First-principles data

When the (103) surface of Hf3C2N (Immm) is calculated with r2SCAN, the workfunction is 3.03 eV. We ran r2SCAN on Mg$_4$Pt$_3$H$_4$ (I4/mmm, No. 139) and found that its density ρ is 8.61 g/cm³, its energy relative to the most stable decomposition products is 34 meV per atom, its cohesive energy (E$_{coh}$) is 3.60 eV per atom and its D(E$_F$) is 0.22 per eV per atom.